Calculated properties

rev-vdW-DF2 predicts that the reaction SiH2I2* → SiHI2* + H* on Si-terminated IrSi(011) (axes b < a < c) precovered with 2.5 CH2CHCH2 per nm² (1.57 nm² cell) (remark: this method missed its lab check on clean surfaces' barriers; the layer rearranges into a higher form than its reference, and a lower one may exist) has a reverse activation barrier from the separately adsorbed products of 2.06 eV.
PBEsol ΔSCF on HSE06 geometries predicts that an O atom (bonded to 1 Al at 1.86 Å and 2 In at 2.02 to 2.15 Å; 4.6 Å from the defect's centre; 0.6 Å into the amorphous In3GaZn2O8 from the interface) at an O vacancy (charge 0; 1.2 Å into the amorphous Al2O3 from the interface) in a stack of amorphous In3GaZn2O8 with an amorphous Al2O3 overlayer (remark: atoms' shifts narrowly missed their lab check; one small model of the interface) has a core-level O 1s binding-energy shift (relative to the mean line inside the amorphous In3GaZn2O8 without the defect) of -0.39 eV, an initial-state part of the O 1s shift (relative to the mean line inside the amorphous In3GaZn2O8 without the defect) of -0.75 eV and a final-state (screening) part of the O 1s shift (relative to the mean line inside the amorphous In3GaZn2O8 without the defect) of 0.36 eV.
RPBE on rescaled r2SCAN geometries gives one additional O atom incorporated in an amorphous Pd80Si20 matrix (in one cell, at the most stable site, with nearby atoms Si 1.66, Pd 2.23, Pd 2.27, Pd 2.44 Å away, without zero-point energy) (remark: not checked against measurements; a learned potential made the glass) a solution energy at the most stable site (per atom, from triplet O2 gas) of -0.49 eV.
PBEsol ΔSCF on r2SCAN geometries predicts that As on N's site next to Li on Ga's site in wurtzite GaN [P63mc] (charge -2, atom: Li with 4 N at 2.00 to 2.59 Å, 1 As at 2.26 Å and 3 Ga at 2.73 Å, part of the defect) (remark: such values missed their lab check, which had only other elements) has a core-level Li 1s binding-energy shift (relative to Li on Ga's site at charge -2) of 0.18 eV.
PBEsol on r2SCAN geometries gives Rh(i) in MoSi2 [I4/mmm] (remark: not checked against measurements; may not be converged with the cell's size) a solution energy (against bulk Rh) of 3.82 eV.
PBEsol on r2SCAN geometries gives Mg dissolved in HfC [Fm-3m] (rich limits set by the pure elements or spontaneous vacancies, ignoring other compounds) (remark: the same calculation in r2SCAN missed its lab check; this route is in doubt) an equilibrium activation energy of diffusion by Hf vacancies, from its most stable site (Hf-rich) of 11.68 eV and an equilibrium activation energy of diffusion by Hf vacancies, from its most stable site (C-rich) of 10.46 eV.
r2SCAN+rVV10 gives the etch step I(g) → I (on its neighbour Ge), with the surface's Ge-Ge parted (the first reaction of I• near the Ge-Ge back bond of (*Ge)GeI3; once the site has reacted with 2 HI) on Ge(111) with one H on each top Ge atom (1.25 nm² cell) (remark: its electronic state is in doubt) a zero-point correction to the activation barrier (from the adsorbed state) of 0.00 eV.
r2SCAN+rVV10 predicts that a bilayer of MoSSe (Se-Mo-S from the bottom) on MoSSe (S-Mo-Se from the bottom) in AbA AbA stacking (at -2% biaxial strain, sites lettered from the bottom, anions in capitals) (remark: not checked against measurements) has an energy relative to AbA BcB stacking of 59.67 meV per unit cell and an interlayer spacing between the facing atomic planes of 3.874 Å.
hybrid DFT (HSE06) gives the Va(O)-Al(Si) complex in ZrSiO4 [I41/amd] (charge +2, spin 1/2, about C1 symmetry, nucleus: Zr with 8 O at 2.13 to 2.32 Å, 4.73 Å from the atom with the most spin) a quadrupole coupling eQVzz/h of ⁹¹Zr of -23.5 MHz, a field-gradient asymmetry η of 0.16, a net spin on the atom (in its Voronoi cell) of 0.001 electrons and a net d spin on the atom (in its PAW sphere) of 0.001 electrons.
PBE0-D3(BJ)//ωB97X-D3(BJ) predicts that the reactant complex of the gas-phase abstraction Ru(MeCp)2 + Cl → Ru(cyclo[C(CH2)CHCHCHCH])(MeCp) + HCl (doublet) (remark: not checked against measurements) has an enthalpy at 298 K relative to the separated reactants of -110.6 kJ/mol.
DD-r2SCAN predicts that Fe(La) in A-type La2O3 (net spin 5 μB at charge 0 and 4 μB at charge -1) (remark: one vibration describes it poorly; the host also self-traps holes; such values missed their lab check) has an emission width at 0 K (hole capture at charge -1) of 0.40 eV.
DFT (r2SCAN) predicts that ZnTe [F-43m] (in shear on (111) along [1-10], other stresses relaxed) has a true shear stress (at 1.4% shear strain) of 0.28 GPa, a true shear stress (at 3.5% shear strain) of 0.69 GPa, a true shear stress (at 7% shear strain) of 1.35 GPa, a true shear stress (at 10.5% shear strain) of 1.95 GPa, a true shear stress (at 14% shear strain) of 2.48 GPa and a true shear stress (at 17.5% shear strain) of 2.94 GPa.
DFT-LDA gives wurtzite AlN with Zn on 8.33% of the cation sites and Hf on 8.33% of the cation sites ((0001) film at -3% biaxial strain, one quasi-random Al40Zn4Hf4N48 cell, uniform polarization reversal through the layered hexagonal structure) (remark: not checked against measurements) a switching barrier of 572.2 meV per formula unit, an energy of the reversed state relative to the start, with the dopants left in place of 5.1 meV per formula unit and a spontaneous polarization (half the charge switched along c) of 143.9 μC/cm².
PBEsol on HSE06 geometries predicts that the Va(O)-Ge(Y) complex in cubic Y2O3 [Ia-3] (charge -2, spin 1/2, on the Y site with 6 O at a mean 2.28 Å, about C1 symmetry, nucleus: Y with 5 O at 2.20 to 2.36 Å and 1 Ge at 2.94 Å, 2.94 Å from the atom with the most spin) has a net spin on the atom (in its Voronoi cell) of 0.095 electrons.
r2SCAN on r2SCAN+rVV10 geometries predicts that one H2O molecule in a-GeO2 (at one cell's bottleneck, centred 2.43 Å from the nearest atom of the undisturbed glass, closest contact H to O 1.84 Å) (remark: not checked against measurements; a learned potential made the glass; the gas only turns or shifts at the saddle; a lower path may be missing) has a barrier to permeation (highest point of the easiest path through the glass, relative to the free gas) of 0.21 eV and a barrier to diffusion (highest point of the easiest path through the glass, relative to the lowest site) of 0.76 eV.
HSE06 on r2SCAN geometries gives a Ga atom (bonded to 5 O at 1.88 to 2.10 Å) in amorphous Ga-Zn-O with Ga:Zn = 2:1 (defect-free, quenched sample 5) (remark: such values missed their lab check; a learned potential made the glass; the sign means little, as η is near 1) a quadrupole coupling C_Q of ⁷¹Ga of -10.1 MHz.
r2SCAN with HSE06 band edges predicts that W(Al) in luzonite Ga3AlAs4 (an ordered alloy) has a highest stable charge of 1 e and a lowest stable charge of -1 e.
TASK on r2SCAN geometries gives rutile GeO2 (P42/mnm) with W at 2.08% of the Ge positions and a dopant density of 7.5 × 10²⁰ /cm³ (periodic array of neutral dopants, at the undoped r2SCAN lattice, site symmetry mmm, no spin-orbit coupling) (remark: not checked against measurements; another form is close in energy, and other methods may prefer it) a theoretical mean energy of the lowest majority-spin impurity band in the gap (above the valence band edge) of 1.93 eV, a theoretical bottom of the lowest majority-spin impurity band in the gap (above the valence band edge) of 1.93 eV, a theoretical top of the lowest majority-spin impurity band in the gap (above the valence band edge) of 1.94 eV, a filling of the lowest majority-spin impurity band in the gap of 100 %, a share on W of the lowest majority-spin impurity band in the gap of 78 % and a share on W's neighbors of the lowest majority-spin impurity band in the gap of 7 %.
rev-vdW-DF2 gives clean TaC(100) with adsorbed ZrCl4 (coverage 0.78 per nm², intact) (remark: the same calculation in r2SCAN+rVV10 missed its lab check) an adsorption energy (negative if bound) of -3.84 eV.
DD-PBE0 on HSE06 geometries predicts that the Zr(Hf)-Sc(Hf) complex in monoclinic HfO2 (charge +1, spin 1, about C1 symmetry, nucleus: Zr with 7 O at 2.04 to 2.28 Å, part of the defect, 4.53 Å from the atom with the most spin) has a quadrupole coupling eQVzz/h of ⁹¹Zr of -18.1 MHz and a net spin on the atom (in its Voronoi cell) of -0.002 electrons.
RPBE//rev-vdW-DF2 gives the reaction Al(CH3CH(CH2)CH3)3* → Al(CH3CH(CH2)CH3)2* + CH3CH(CH2)CH3* on Al/Ni-terminated NiAl(110) precovered with 1.8 CH3CH(CH2)CH3 per nm² (1.64 nm² cell) (remark: the clean surface's value is doubtful) an energy of the transition state less that on the clean surface, both relative to the gas of 0.39 eV.
binary-encounter-Bethe (BEB) theory on G0W0 levels//ωB97X-D3(BJ) gives gaseous TeO2F2 (name: difluorodioxotellurium) (remark: not checked against measurements) a total electron-impact ionization cross section at 200 eV of 7.65 Å², a total electron-impact ionization cross section at 500 eV of 4.90 Å² and a total electron-impact ionization cross section at 1000 eV of 3.07 Å².
r2SCAN+rVV10//rev-vdW-DF2 gives the elementary step *RhCl(PF3)2 + *BH2 → *Rh(PF3)2 + *BH2Cl on the Rh(100) surface (remark: the same calculation in rev-vdW-DF2 missed its lab check; a bond is so stretched that an adsorbate may be little more than its pieces; only an estimate, as no saddle converged; further bonds break past the saddle; the top lies below the separated reactants or products) an activation barrier from the separately adsorbed reactants of 0.80 eV.
PBEsol (partly with r2SCAN force constants) + T-matrix and Boltzmann transport predicts that Cl(C) in 4H-SiC [P63mc] (4H polytype, hexagonal (h) C site, neutral, 1 unpaired electron, 1e20 defects/cm³) (remark: the same calculation in r2SCAN missed its lab check; leaves out scattering by the defect's spin or reorientation; from a small supercell, whose images affect the defect strongly) has a mean phonon-defect scattering rate (2 THz) of 0.31 ns⁻¹, a mean phonon-defect scattering rate (3 THz) of 2.2 ns⁻¹, a mean phonon-defect scattering rate (4 THz) of 12 ns⁻¹, a mean phonon-defect scattering rate (6 THz) of 250 ns⁻¹, a mean phonon-defect scattering rate (8 THz) of 160 ns⁻¹ and a mean phonon-defect scattering rate (12 THz) of 110 ns⁻¹.
PBEsol on r2SCAN+rVV10 geometries gives an unsupported 6-cation-layer (100) slab cleaved from ferroelectric o-Hf0.5Zr0.5O2 (Pca21) (polar axis c, Hf and Zr in alternate planes, 1×2 cell, bare, doped with 1 Mg for Hf and 1 O vacancy per 51 Å² cell, dopants in the middle layers) (remark: not checked against measurements; the doped film is only metastable; includes a rearrangement of a face) a solution energy (taking up rock-salt MgO and giving off monoclinic HfO2) of 1.299 eV per Mg.
r2SCAN+rVV10 gives Fe in place of Ti paired with a vacancy of O at the 180° domain wall on (110) in tetragonal PbTiO3 (with a and b clamped to SrTiO3, charge +1, defect at (0.5, 0.5, 0.5) and (0.5, 0.5, 0) of the non-polar parent's cell, one defect per 91 Å² of wall) (remark: not checked against measurements; the wall slides freely from some places; uncorrected for its images' field, which can attract the wall) a binding energy to the wall (positive if they attract) of 0.182 eV.
DFT (r2SCAN) predicts that Pt(Ga) in zinc-blende GaAs (charge +1) (remark: rough, as its electronic state depends on the k-points; rough, as its distortion may be an artifact of one k-point; sensitive to a small gap between the defect's levels) has an on-site force constant of Pt (softest direction) of 10.3 eV/Å², an on-site force constant of Pt (intermediate direction) of 11.9 eV/Å² and an on-site force constant of Pt (stiffest direction) of 13.3 eV/Å².
DFT (PBEsol) gives antipolar orthorhombic (Pbca) HfO2 with La on 6.25% of the cation sites and Nb on 6.25% of the cation sites (clamped to the polar phase's (001) plane at +2% biaxial strain, in its own lowest orientation, one quasi-random Hf28La2Nb2O64 cell) (remark: not checked against measurements) an energy relative to the polar Pca21 film of -15.7 meV per formula unit.
ωB97M-V//ωB97X-D3(BJ) gives the Ti(CH3O)2Cl2···CH3OH precursor complex on the gas-phase protolysis pathway to Ti(CH3O)3Cl + HCl (singlet) (remark: not checked against measurements) an enthalpy at 298 K relative to the separated reactants of -51.6 kJ/mol.
DFT (r2SCAN) gives an O atom (bonded to 1 In and 2 Ga at 1.83 to 2.20 Å) in amorphous In-Ga-O with In:Ga = 1:2 (defect-free, quenched sample 5) (remark: such values missed their lab check; a learned potential made the glass) a quadrupole coupling C_Q of ¹⁷O of 3.55 MHz and a field-gradient asymmetry η of 0.32.
HSE06 on r2SCAN geometries predicts that an O atom (bonded to 1 In, 1 Ga and 2 Zn; 2.94 Å from the defect) at interstitial H (charge +1; as a hydroxyl; nearest metals Zn at 2.4 Å, Zn at 2.4 Å, In at 2.6 Å, Ga at 2.7 Å and In at 2.9 Å) in amorphous phase of In-Ga-Zn-O with 5:1:6 cation stoichiometry (remark: such values missed their lab check; a learned potential made the glass; the sign means little, as η is near 1) has a quadrupole coupling C_Q of ¹⁷O of 1.70 MHz.
r2SCAN with a full core hole gives an O atom (of a hydroxyl; neighbours Zn at 2.04 Å (which has 4 O), In at 2.25 Å (6 O), In at 2.37 Å (6 O); H at 0.969 Å; 0.97 Å from the defect) at interstitial H (charge +1; as a hydroxyl; nearest metals Zn at 2.3 Å, Zn at 2.3 Å, In at 2.5 Å, In at 2.6 Å and In at 2.7 Å) in amorphous In-Zn-O with In:Zn = 5:1 (1 eV broadening, energy scale calibrated to ZnO's measured peak) (remark: not checked against measurements; a learned potential made the glass) a peak cross-section of the O K-edge absorption (1st of 2 peaks) of 1.69 Mb and a peak cross-section of the O K-edge absorption (2nd of 2 peaks) of 1.06 Mb.